r²SCAN+rVV10//rev-vdW-DF2 run on reaction MoHCp(CO)2* → MoHCp(CO)* + CO* on Mo(110) (remark: this method puts whole depositions too far uphill) finished: reaction energy E_rxn, non-interacting separate adsorbates = 0.26 eV
optB88-vdW//rev-vdW-DF2 run on splitting of surface-bound CH3OH into surface-bound CH2OH and H on the ruthenium (0001) surface already carrying 1.9 ethylcyclopentadienyl ligands per square nanometer, 1.59 nm² cell (remark: not checked against measurements) finished: reaction energy E_rxn, non-interacting separate adsorbates = -0.11 eV